Simulation summary

Formula  Case  Method  Remark  Shortest non-bonded adsorbate H to surface Cl distance [Å]
HNMe2 adsorbed on Ge(111), with one Cl on each top Ge atom  0.80 intact molecules per nm²  r2SCAN+rVV10  the gap nearly closes, so it's sensitive to the cell and method  2.84